{"formula": "amorphous InGaZnO4 generated with a cooling rate of 270 K/ps", "case": "O atom (bonded to 1 In, 1 Ga and 2 Zn; 3.25 Å from the defect) at an O vacancy (charge 0; the missing O was bonded to 1 In, 1 Ga and 2 Zn; nearest metals Ga at 1.5 Å, Zn at 1.8 Å, In at 2.3 Å, Zn at 2.6 Å and Ga at 3.4 Å)", "xc": "HSE06 on r2SCAN geometries", "remark": "such values missed their lab check; a learned potential made the glass; the structure isn't a minimum in HSE06; includes a lasting rearrangement of the glass", "C_Q(¹⁷O) [MHz]": 3.34}